Calculated properties

Q: What does PBE0-D3(BJ)//ωB97X-D3(BJ) give for the unimolecular decomposition of LaH₂(OH)(g) to LaH(OH)(g) and H(g) (remark: not checked against measurements)?
A: The BDE at 0 K is 2.72 eV.

Task: estimate the PBE0-D3(BJ)//ωB97X-D3(BJ) result for the gas-phase dissociation SiH3CH2SiH2Me → SiH2Me + CH2SiH3 (parent molecule: 1,3-disilabutane) (remark: not checked against measurements).
Answer: BDE at 0 K 3.66 eV

Task: estimate the ωB97X-D3(BJ) result for gaseous NCl (name: nitrogen monochloride).
Answer: N partial atomic charge (Hirshfeld) -0.10 e, Cl partial atomic charge (Hirshfeld) 0.10 e, Hirshfeld spin on N 1.56 and Hirshfeld spin on Cl 0.44

Task: estimate the r2SCAN on r2SCAN+rVV10 geometries result for a Pca2_1 ZrO₂ (011) slab in vacuum (8 cation layers) (polar axis c, at -1.5% biaxial strain, bare, faces named by its polarization as cut) (remark: not checked against measurements; the film left that phase as it relaxed, and what it became depends on the search).
Answer: surface excess energy per unit area, averaged over both sides and referenced to the equally strained crystal 1.257 J/m², energy relative to the unstrained bulk monoclinic (P21/c) phase 433.0 meV per cation and difference in vacuum energy level, positively poled face minus negatively poled face 0.00 eV

Task: estimate the detailed balance with unit sticking on rev-vdW-DF2 result for cyclo[CH2CH2CH2CHCH] adsorbed on N-terminated ε-TaN(10-11) (remark: this method missed its lab check on binding energies).
Answer: common logarithm of the desorption rate coefficient k_des in s⁻¹ at 200 °C -3.2, common logarithm of the desorption rate coefficient k_des in s⁻¹ at 300 °C 0.5 and common logarithm of the desorption rate coefficient k_des in s⁻¹ at 400 °C 3.1

Q: What does rev-vdW-DF2 give for CCHCH₂CHCCHCH₂CO on Ir(111)?
A: The shortest C-Ir distance (adsorbate C, surface Ir) is 1.97 Å, the shortest O-Ir distance (adsorbate O, surface Ir) is 2.20 Å, the longest C-C bond length in the adsorbate is 1.53 Å and the intramolecular C–O bond length of the adsorbed species is 1.27 Å.

Task: estimate the rev-vdW-DF2 result for an ordered monolayer of the amine C10H6F17N (R-NH2 → RNH2*, R = 1H,1H,2H,2H-perfluorodecyl) on clean (001) surface of monoclinic HfO₂ (1.9 molecules per nm², 1 per cell) (remark: this kind of calculation missed its lab check; such changes were mostly too negative).
Answer: coating-induced work function change Δφ from the vacuum level shift under flat-band conditions -0.65 eV

Q: What does r2SCAN-D4//ωB97X-D3(BJ) give for the gas-phase dissociative ionization e⁻ + SiHClBrI → SiHBrI⁺ + Cl + 2 e⁻ (remark: not checked against measurements)?
A: The 0 K thermochemical limit for the reaction is 12.02 eV.